When the yttrium platinum silicide YPt$_2$Si$_2$ (space group I4/mmm) is calculated with RPBE (remark: the lattice has imaginary phonons at 295 K in one or more functionals), the lattice parameter a is 4.2289 angstrom and the lattice parameter c is 9.8996 angstrom.
When the reaction Fe* + F* + Sn(acac)2(g) → Fe(acac)* + SnF(acac)(g) at a top Fe atom (originally bonded to 5 F) on FeF3(01-12) at its fivefold site (1.33 nm² cell) is calculated with RPBE//r2SCAN+rVV10 (remark: not checked against measurements), the ΔE of ligand uptake is -0.43 eV.
We ran DFT-r2SCAN on the recoil ejection of O from the surface of Si$_{0.5}$Ge$_{0.5}$(100)-(2×1) with one H on each dimer atom, then O added at 6.5 per nm² (O launched straight out along the surface normal, 1×O-Ge + 1×O-Si bonds, 1.23 Å under the highest atom, A = 1.22 nm², T = 0 K) (remark: not checked against measurements) and found that its unrelaxed removal energy of neutral O (all atoms fixed) is 7.93 eV.
When Ge$_\text{La}$ in hexagonal lanthanum sesquioxide (space group P-3m1) (S = 1/2 center, net charge 0, symmetry ~C3v) is calculated with PBEsol on HSE06 geometries (remark: this charge is never the stable one), the summed spin population Σρ(Ge) is 0.39 electrons, the summed spin population Σρ(La) is 0.09 electrons and the summed spin population Σρ(O) is 0.52 electrons.